formula; symmetry; case; method; result
WRu8; I4/mmm; -; MACE-MPA-0 (machine-learned potential); lowest zone-centre optic mode frequency (negative when imaginary) 98.55 cm^-1
Li2MgI4; Imma; -; PET-MAD-S 1.6 (machine-learned potential); "isotropic shear modulus μ (Hill approximation) 13.86 GPa; Hill-averaged Young's modulus 34.29 GPa; frequency of the highest optical mode at Γ in the computed cell 294.0 cm^-1; energy relative to the Cmmm ordering 59.66 meV/atom; VRH Poisson's ratio 0.237; longitudinal sound velocity vl (polycrystalline) 3.068 km/s"
fcc Au; -; -2.4% [110] uniaxial strain; PBEsol; "density of states N(E) averaged over approximately EF ± 0.2 eV 0.281 states/eV per atom; average band velocity magnitude at EF 13.53 10⁵ m/s"
Sr2Au10AlGa; P-4m2; -; LDA; density of states N(E) averaged over approximately EF ± 0.4 eV 0.334 states/eV per atom